crystal & space group & system & theory & remark & result & experiment \\
\hline
Ga$_3$AsP$_2$ & No. 44 & - & r2SCAN & - & electron density-of-states effective mass 1.12 mₑ; electron effective mass in the lightest direction 0.26 mₑ; m*$_e$ along the heaviest axis 0.37 mₑ; energy of the next band above the CBM at the same k-point, relative to the CBM 0.61 eV; DOS effective mass m$_d$* for holes 0.734 mₑ; lowest hole effective mass in any crystal direction 0.235 mₑ & - \\
CaB8O6 & P-3 & temperature: 300 & Boltzmann equation in PET-MAD, on a structure that the potential relaxed and DFT didn't & - & MLIP-BTE fraction of phonon thermal conductivity arising from intermode tunneling at 300 K 6 %; relative contribution of four-phonon processes to the scattering of heat-carrying modes at 300 K, from the Boltzmann transport equation with a machine-learned potential 10 %; phonon mean free path at 50% cumulative lattice thermal conductivity at 300 K (BTE, machine-learning potential) 21.0 nm & - \\
Mg$_2$Ni$_2$In & No. 127 & - & r2SCAN & - & formation energy per atom -0.1 eV atom⁻¹ & - \\
Li$_3$Ge$_4$Br$_{11}$ & No. 2 & - & the Bethe-Salpeter equation (on r2SCAN's bands) & - & E$_b$^BSE (lowest singlet exciton) 0.671 eV; energy of the first bright exciton relative to the lowest singlet exciton 0.000 meV; splitting between the lowest singlet and the first non-dark singlet 0.000 meV; total oscillator strength of the lowest bright exciton 2.80 per nm³; oscillator strength f of the lowest-energy bright exciton, maximized over light polarization 8.4 per nm³; singlet–triplet exchange splitting of the lowest exciton 456.9 meV & - \\
Cl6Cs2GeMg & Fm-3m, no. 225 & - & r2SCAN+rVV10 & - & D$_{calc}$ 3.49 g/cm3; E$_{compound}$ − E$_{competing}$ phases 29 meV per atom; cohesive energy 3.48 eV atom⁻¹ & - \\
MgZn$_{12}$ & No. 139 & - & r2SCAN & - & frequency shift per unit pressure of the highest Gamma-point phonon 6.19 cm⁻¹ per GPa; mode Grüneisen parameter of the highest-frequency zone-center phonon 1.96; pressure slope dν/dP of the highest-wavenumber Raman band 5.19 cm⁻¹ per GPa; minimum Grüneisen parameter of zone-center modes above 50 cm⁻¹ 1.43; bulk modulus from hydrostatic compression 84 GPa; highest Γ-point phonon frequency without LO–TO splitting 264 cm⁻¹ & - \\
lutetium phosphate (LuPO$_4$) & No. 88 & - & HSE06 & - & computed E$_g$^dir 7.91 eV & LuPO4 (I41/amd): band gap 8.27 eV (approximate value) \\
TlInTeS & No. 160 & - & r2SCAN & - & D$_{calc}$ 6.95 g/cm3; E$_{compound}$ − E$_{competing}$ phases 98 meV per atom; cohesive energy 2.93 eV atom⁻¹ & - \\
stannite-type Cu$_2$HgGeS$_4$ & - & - & r2SCAN & - & D$_{calc}$ 5.52 g/cm3; E$_{compound}$ − E$_{competing}$ phases -1 meV per atom; cohesive energy 3.37 eV atom⁻¹ & density 5.53 g/cm³ (stannite, 300 K, X-ray) \\
SbO2(OH) & Cc & - & r2SCAN & - & formation energy per atom -1.3 eV atom⁻¹ & - \\
HfGe$_3$ & No. 63 & - & LDA & - & formation energy per atom -0.4 eV atom⁻¹ & - \\
Rb$_3$Au$_3$P$_2$ & No. 166 & - & PBEsol & - & computed E$_g$^dir 1.20 eV & - \\
NaZnPS4 & I-4 & - & r2SCAN & - & longitudinal elastic stiffness given to AMSET 42 GPa; ion-clamped dielectric constant passed to AMSET 4.2; total (electronic + ionic) dielectric constant passed to AMSET 7.6; effective polar optical phonon energy ħω_po 24 meV; valence-band deformation potential 0.8 eV; polar optical phonon (POP) fraction of intrinsic hole scattering at 300 K 84 % & - \\
BeIn$_2$F$_4$ & No. 14 & NSP calculation & r2SCAN & - & D$_{calc}$ 4.24 g/cm3; cohesive energy 4.28 eV atom⁻¹ & - \\
Sr$_2$CdSbP & No. 36 & - & r2SCAN+rVV10 & without LO-TO splitting & top zone-centre optical mode 239 cm⁻¹ & - \\
LuTeCl & No. 59 & - & HSE06 & - & computed E$_g$^dir 2.15 eV & - \\
CsCrSnSe$_4$ & No. 6 & - & r2SCAN+rVV10 & - & computed energy gap 0.8 eV & - \\
Sb$_2$O$_2$(SO$_4$) & No. 5 & - & HSE06 & - & computed E$_g$^dir 5.52 eV & - \\
Li$_2$HgO$_2$ & No. 139 & - & HSE06 & - & computed energy gap 2.1 eV & - \\
BaSrPt & Pnma & - & r2SCAN, from the optical spectrum & - & plasma frequency of the Drude term 1.77 eV & - \\
LiBi$_2$O$_5$ & No. 15 & - & r2SCAN, for the best-conducting or the mean polarisation & - & lowest plasmon energy for the most conductive or the average polarisation 1.47 eV & - \\
Cs$_4$GeBr$_3$Cl$_3$ & No. 161 & - & r2SCAN & - & net magnetic moment μ 0.0 μ_B/atom & - \\
Na$_2$Sn$_2$O$_3$ & No. 31 & - & r2SCAN & - & net magnetic moment μ 0.0 μ_B/atom & - \\
MgPd$_5$In$_3$Si & No. 160 & - & PBEsol & - & D$_{calc}$ 9.54 g/cm3; electronic DOS g(E$_F$) 0.32 per eV per atom & - \\